Calculated properties

compound; system; method; remark; minimax barrier for long-range diffusion starting at the lowest-energy site, charge state +2 [eV]
oxygen vacancy in amorphous In2O3; 180-atom sample no. 5; r2SCAN meta-GGA; "a learned potential made the glass; not checked against measurements"; 1.14
oxygen vacancy in 3:2:1 amorphous In-Ga-Zn oxide (In:Ga:Zn cation ratio); 174-atom sample no. 7; DD-PBE0; "a learned potential made the glass; not checked against measurements"; 1.19